{"compound": "AlGaNP", "space_group": "P3m1, #156", "method": "PBEsol", "remark": "doubtful", "G_VRH [GPa]": 57.09, "VRH-averaged elastic modulus E [GPa]": 147.6, "elastic stiffness c11 [GPa]": 192.1, "elastic stiffness c12 [GPa]": 92.21, "elastic stiffness c13 [GPa]": 62.34, "elastic stiffness c33 [GPa]": 248.9}
{"compound": "Ba2Hf2O5S", "space_group": "I4/mmm", "method": "PBE", "E_f [eV/atom]": -3.02}
{"compound": "Fe3Mn", "space_group": "Pm-3m, #221", "method": "MEAM (force field)", "G_VRH [GPa]": 46.34, "VRH-averaged elastic modulus E [GPa]": 127.0, "elastic stiffness c11 [GPa]": 193.3, "elastic stiffness c12 [GPa]": 149.3, "elastic stiffness c44 [GPa]": 75.91, "polycrystalline Poisson's ratio ν (Hill average)": 0.371}
{"compound": "CaCo2O4", "space_group": "C2/c, #15", "method": "PBE", "remark": "not the ground state", "magnetic moment per atom [Bohr magnetons per atom]": 0.00}
{"compound": "FeLi2Te2", "space_group": "P-4m2, #115", "system": "under biaxial strain of -1% in the (001) plane", "method": "PBE", "remark": "not the ground state", "magnetic moment per atom [Bohr magnetons per atom]": 0.80}
{"compound": "nickel monosilicide", "space_group": "Pmmn, #59", "system": "ε_[010] = -1.2%, uniaxial", "method": "PBEsol", "distance from silicon to the furthest atom in its first coordination sphere [Å]": 2.367, "avg. transverse strain εT [%]": 0.592}
{"compound": "SrAl2ZrO6", "space_group": "Imm2", "method": "PBE", "remark": "doubtful", "direction-averaged hole mass mh (harmonic mean) [m_0]": 1.281}
{"compound": "GaInN2", "space_group": "P-4m2, #115", "system": "ε_[100] = +1%, uniaxial", "method": "PBE", "volume [Å³ per atom]": 13.9}